DFT results

La2Cu2Mg (P4/mbm) by DFT (PBE) → density 5.731 g cm⁻³, average nearest-neighbor distance 2.940 Å, lattice parameter a 7.930 Å, unit-cell edge length c 3.955 Å, average of the 12 shortest interatomic distances from the Mg site 3.413 Å [lab value: a = 7.921 Å (Mo2FeB2 type)]
MgPb2S3 (Pmn21) by DFT (PBEsol) → density 6.197 g cm⁻³, average nearest-neighbor distance 2.661 Å, lattice parameter a 4.107 Å, cell parameter along the b axis 16.76 Å, unit-cell edge length c 4.163 Å, average of the 4 shortest interatomic distances from the Pb site 2.892 Å
ScVZn2 (P4/mmm), spins alternating (110) planes by DFT (PBEsol) → density 6.015 g cm⁻³, average nearest-neighbor distance 2.692 Å
TaSiC2 (P3m1) by DFT (PBEsol) → density 8.003 g cm⁻³, average nearest-neighbor distance 1.962 Å, lattice parameter a 3.197 Å, unit-cell edge length c 10.92 Å, average of the 4 shortest interatomic distances from the Ta site 2.059 Å
zinc-blende Si0.5Sn0.5 by r2SCAN meta-GGA → density 4.482 g cm⁻³, average nearest-neighbor distance 2.604 Å, lattice parameter a 6.014 Å, average of the 4 shortest interatomic distances from the Sn site 2.604 Å
Hf3Si4C3Ge4 (R3m) by r²SCAN+rVV10 → density 6.904 g cm⁻³, average nearest-neighbor distance 2.180 Å, lattice parameter a 3.282 Å, unit-cell edge length c 75.37 Å, mean distance between the Hf site and its first-shell neighbors 2.823 Å
CrFe2Co (I4/mmm) by DFT (PBEsol) (remark: doubtful) → density 8.905 g cm⁻³, average nearest-neighbor distance 2.443 Å, lattice parameter a 3.456 Å, unit-cell edge length c 6.953 Å, average of the 8 shortest interatomic distances from the Cr site 2.447 Å
InBNSb (Pmm2) by rev-vdW-DF2 → density 5.765 g cm⁻³, average nearest-neighbor distance 1.859 Å, lattice parameter a 2.875 Å, cell parameter along the b axis 6.084 Å, unit-cell edge length c 8.608 Å, mean distance between the In site and its first-shell neighbors 2.226 Å
Pb2B2O5 (P-1) by DFT (PBE) → density 6.358 g cm⁻³, average nearest-neighbor distance 1.607 Å, lattice parameter a 3.919 Å, cell parameter along the b axis 6.689 Å, unit-cell edge length c 10.60 Å, average of the 6 shortest interatomic distances from the Pb site 2.607 Å
TaTi2Ni2Si3 (Pm) by DFT (PBEsol) → density 7.236 g cm⁻³, average nearest-neighbor distance 2.390 Å, lattice parameter a 4.425 Å, cell parameter along the b axis 3.470 Å, unit-cell edge length c 7.171 Å, β (conventional cell) 94.64 degrees
HfW5CN5 (P3m1) by DFT (PBE) → density 15.46 g cm⁻³, average nearest-neighbor distance 2.198 Å, lattice parameter a 2.896 Å, unit-cell edge length c 17.45 Å, average of the 6 shortest interatomic distances from the W site 2.203 Å
Cd5S4Se (R3m) by DFT (PBEsol) → density 5.005 g cm⁻³, average nearest-neighbor distance 2.538 Å, lattice parameter a 4.165 Å, unit-cell edge length c 50.97 Å, average of the 4 shortest interatomic distances from the Cd site 2.551 Å
cubic ZrO2 (Fm-3m) by r2SCAN meta-GGA → density 6.209 g cm⁻³, average nearest-neighbor distance 2.204 Å, lattice parameter a 5.089 Å, average of the 8 shortest interatomic distances from the Zr site 2.204 Å [lab value: density = 6.09 g/cm³ (cubic, approximate), a = 5.08 Å (fluorite)]
Ta2O5 (Pmmn) by DFT-LDA → density 7.744 g cm⁻³, average nearest-neighbor distance 1.923 Å, lattice parameter a 3.817 Å, cell parameter along the b axis 12.92 Å, unit-cell edge length c 3.842 Å, d_min(Ta–any atom) 1.893 Å [lab value: Ta2O5 (rhombic): density = 8.2 g/cm³]
VWSb2 (P-3m1) by DFT (PBE) → density 9.286 g cm⁻³, average nearest-neighbor distance 2.757 Å, lattice parameter a 4.277 Å, unit-cell edge length c 5.400 Å, average of the 8 shortest interatomic distances from the V site 2.785 Å
ordered MoS0.5Se1.5 (P3m1) by rev-vdW-DF2 → density 6.511 g cm⁻³, average nearest-neighbor distance 2.513 Å, lattice parameter a 3.258 Å, unit-cell edge length c 12.79 Å, average of the 6 shortest interatomic distances from the Mo site 2.526 Å
indium monochloride (Pm-3m) by r2SCAN meta-GGA → density 4.522 g cm⁻³, average nearest-neighbor distance 3.297 Å, lattice parameter a 3.807 Å, average of the 8 shortest interatomic distances from the In site 3.297 Å [lab value: InCl (P213): density = 4.19 g/cm³ (yellow form)]
WSTe (P-6m2) by rev-vdW-DF2 → density 8.889 g cm⁻³, average nearest-neighbor distance 2.584 Å, lattice parameter a 3.339 Å, unit-cell edge length c 13.29 Å, average of the 6 shortest interatomic distances from the W site 2.584 Å
CuMn2O3 (I4/mmm) by DFT (PBE) → density 5.920 g cm⁻³, average nearest-neighbor distance 2.121 Å, lattice parameter a 3.082 Å, unit-cell edge length c 13.08 Å, average of the 6 shortest interatomic distances from the Mn site 2.166 Å
Li2PbGa (P4/mmm) by DFT (PBE) → density 6.208 g cm⁻³, average nearest-neighbor distance 2.935 Å, lattice parameter a 4.845 Å, unit-cell edge length c 3.313 Å, average of the 8 shortest interatomic distances from the Ga site 2.935 Å
InGa4N5 (I-4m2) by DFT (PBEsol) → density 6.356 g cm⁻³, average nearest-neighbor distance 1.972 Å, lattice parameter a 3.240 Å, unit-cell edge length c 23.09 Å, average of the 4 shortest interatomic distances from the N site 1.991 Å
ordered Ga0.5Al0.5N (R3m) by DFT (PBE) → density 4.622 g cm⁻³, average nearest-neighbor distance 1.918 Å
Cs2TlBiCl6 (Fm-3m) by DFT (PBE) → density 3.817 g cm⁻³, average nearest-neighbor distance 3.033 Å, lattice parameter a 11.58 Å, average of the 2 shortest interatomic distances from the Cl site 2.894 Å
CrMoN2 (R-3m) by DFT (PBE) (remark: not the ground state) → density 7.639 g cm⁻³, average nearest-neighbor distance 2.095 Å, lattice parameter a 2.945 Å, unit-cell edge length c 15.28 Å, average of the 6 shortest interatomic distances from the Cr site 2.064 Å
LuAl2N3 (Immm) by DFT (PBE) → density 7.205 g cm⁻³, average nearest-neighbor distance 2.072 Å, lattice parameter a 3.025 Å, cell parameter along the b axis 4.529 Å, unit-cell edge length c 9.117 Å, average of the 6 shortest interatomic distances from the Al site 2.144 Å
ordered Ni2Ge1.5Si1.5 (P-6m2) by DFT (PBE) → density 6.309 g cm⁻³, average nearest-neighbor distance 2.381 Å, lattice parameter a 3.770 Å, unit-cell edge length c 11.48 Å, average of the 8 shortest interatomic distances from the Ni site 2.423 Å
NbWS4 (P-6m2) by rVV10 → density 5.806 g cm⁻³, average nearest-neighbor distance 2.471 Å, lattice parameter a 3.292 Å, unit-cell edge length c 12.34 Å, average of the 3 shortest interatomic distances from the S site 2.471 Å
Zr2AlS3 (P-3m1), at 0.5 GPa by DFT (PBE) → density 4.657 g cm⁻³, average nearest-neighbor distance 2.566 Å, average of the 12 shortest interatomic distances from the Al site 3.153 Å
zinc-blende SiGe (F-43m), +2.4% biaxial strain in the (110) plane by DFT (PBEsol) → density 3.794 g cm⁻³, average nearest-neighbor distance 2.415 Å, shortest Si–neighbor distance in the first coordination shell 2.415 Å, longest Si bond length in the first coordination shell 2.443 Å, strain along the (110) plane normal -0.992 %
HgBe4Te5 (I-4m2) by DFT (PBEsol) → density 5.983 g cm⁻³, average nearest-neighbor distance 2.476 Å, lattice parameter a 4.060 Å, unit-cell edge length c 29.45 Å, average of the 4 shortest interatomic distances from the Be site 2.448 Å
ordered MgS0.5Se0.5 (Cm) by DFT (PBEsol) → density 2.732 g cm⁻³, average nearest-neighbor distance 2.480 Å, lattice parameter a 15.00 Å, cell parameter along the b axis 4.123 Å, unit-cell edge length c 7.135 Å, β (conventional cell) 118.4 degrees
Mg2YCAs (P4mm) by r2SCAN meta-GGA → density 3.985 g cm⁻³, average nearest-neighbor distance 2.326 Å, lattice parameter a 4.215 Å, unit-cell edge length c 5.264 Å, average of the 8 shortest interatomic distances from the As site 2.965 Å